Computed values

Task: estimate the GGA-PBEsol result for LaPd2Cd (space group R-3m, #166).
Answer: average DOS within approximately ±0.2 eV of the Fermi level 0.528 states/eV per atom, average band velocity magnitude at E_F 4.854 10⁵ m/s, Hill shear modulus 28.22 GPa, Young's modulus E in the Hill approximation 75.81 GPa, elastic tensor component C11 134.4 GPa and elastic tensor component C12 75.26 GPa

Task: estimate the BEEF-vdW result for Hf3NbC2N2 (space group P4mm, #99).
Answer: average DOS within approximately ±0.2 eV of the Fermi level 0.271 states/eV per atom

Q: What does r²SCAN give for ordered Hf0.5Ti0.5Ru (space group P4/mmm, #123) (remark: doubtful)?
A: The average band velocity magnitude at E_F is 7.048 10⁵ m/s.

Q: What does PET-OMat-S (machine-learned potential) give for Lu2WMo (space group P4mm)?
A: The bulk modulus B_0 is 74 GPa.

Q: What does HSE give for CuIn2AsSe2 (space group I-4m2, #119) (-3% biaxial strain in the (001) plane)?
A: The calculated band gap is 0.6 eV.

Q: What does r²SCAN give for SrPbO3 (space group R-3) (remark: without LO-TO splitting)?
A: The ω_max(Γ) is 545 cm⁻¹.

Q: What does GGA-PBEsol give for Rb2AuBr (space group Fm-3m) (on the lattice of Cs2AuBr)?
A: The mean distance to the closest neighbouring atom is 3.655 angstrom and the mean distance between the rubidium site and the 8 closest atoms is 3.655 angstrom.

Q: What does GGA-PBEsol give for BeZnSe2 (space group P-4m2, #115) (remark: without LO-TO splitting)?
A: The ω_max(Γ) is 516 cm⁻¹.

Q: What does r²SCAN give for ordered Mg0.25Cd0.75S0.5Se0.5 (space group Pm, #6)?
A: The hole eff. mass (directional harmonic avg.) is 0.407 m0.

Q: What does r²SCAN give for Ag2HgCl3I (space group P1, #1)?
A: The mean atomic volume is 31 A^3/atom.

Task: estimate the HSE result for LaTiPt2Zn (space group I-4m2, #119).
Answer: mean atomic volume 20 A^3/atom

Q: What does GGA-PBEsol give for HfZrNbN3 (space group P-6m2, #187)?
A: The bulk modulus B_0 is 291 GPa.

Q: What does GGA-PBEsol give for Ba2N (space group P4/nmm, #129)?
A: The bulk resistivity × MFP, c direction is 279.7 10⁻¹⁶ Ω m².

Q: What does GGA-PBEsol give for LaSbO4 (space group Cmmm)?
A: The electron band mass is 0.37 m0.

Q: What does GGA-PBEsol give for Al3P2As (space group P3m1, #156)?
A: The elastic tensor component C13 is 43.66 GPa, the elastic tensor component C33 is 157.9 GPa, the elastic tensor component C44 is 38.53 GPa, the Hill-averaged Poisson ratio is 0.273, the empirically estimated Vickers hardness is 6.612 GPa and the polycrystalline P-wave velocity is 7.023 km s⁻¹.

Task: estimate the r²SCAN result for PdInSb (space group Fmmm, #69).
Answer: formation enthalpy -0.3 eV/atom

Task: estimate the SCAN+rVV10 result for CuAl3 (space group Pm-3m, #221).
Answer: calculated band gap 0.0 eV

Q: What does HSE give for Ta2VSi2Ge (space group Cmmm, #65) (remark: doubtful: it includes the strain energy of another functional's geometry)?
A: The formation enthalpy is -0.2 eV/atom.

Task: estimate the rev-vdW-DF2 result for ordered Si0.25Ge0.75 (space group R3m, #160) (+3% biaxial strain in the (0001) plane).
Answer: mean atomic volume 24 A^3/atom

Task: estimate the SCAN result for MgPdCuSi (space group F-43m).
Answer: mean atomic volume 14 A^3/atom

Q: What does r²SCAN give for ordered YAgSe1.5S0.5 (space group Cm, #8) (at 8 GPa)?
A: The length of lattice vector a is 13.66 angstrom, the b is 4.046 angstrom, the unit cell dimension c is 6.758 angstrom, the density is 6.241 g/cm³, the mean distance to the closest neighbouring atom is 2.580 angstrom and the smallest first-neighbour distance of yttrium is 2.680 angstrom.

Task: estimate the r2SCAN+D3(BJ) result for Sc4RhIn (space group P4/mmm, #123).
Answer: mean atomic volume 21 A^3/atom

Q: What does LAK give for Nb2TiMo2 (space group I4/mmm, #139)?
A: The average DOS within approximately ±0.2 eV of the Fermi level is 1.292 states/eV per atom.

Q: What does SevenNet-0 (machine-learned potential) give for YSc2AlN4 (space group Pmmm, #47)?
A: The mean atomic volume is 12 A^3/atom.

Task: estimate the HSE result for Ta3Cr (space group P4/mmm, #123) (+1% biaxial strain in the (100) plane).
Answer: average DOS within approximately ±0.2 eV of the Fermi level 0.853 states/eV per atom, average band velocity magnitude at E_F 4.812 10⁵ m/s, strain energy per atom 3.449 meV/atom and average in-plane stress (σ_xx + σ_yy)/2 (tensile > 0) 3.352 GPa

Q: What does r²SCAN give for Au2NiGa (space group P4/mmm)?
A: The bulk modulus B_0 is 159 GPa.

Task: estimate the HSE result for SrWO4 (space group I41/a, #88) (on the lattice of BaWO4).
Answer: calculated minimum direct band gap 6.098 eV

Task: estimate the LAK result for Mg2ZrRh4In (space group P4/mmm, #123).
Answer: mean atomic volume 17 A^3/atom

Task: estimate the HSE result for Sc2VAlN (space group P4/mmm, #123).
Answer: magnetic moment 0.4 Bohr magnetons per atom

Q: What does LDA give for BaSc3Al8 (space group P3m1, #156) (remark: doubtful: it includes the strain energy of another functional's geometry)?
A: The formation enthalpy is -0.3 eV/atom.

Task: estimate the r2SCAN+D3(BJ) result for Ga6P2As3Sb (space group P3m1, #156) (remark: doubtful: it includes the strain energy of another functional's geometry).
Answer: formation enthalpy -0.4 eV/atom

Q: What does r²SCAN give for BaCd2F6 (space group Immm, #71)?
A: The electron band mass is 0.48 m0.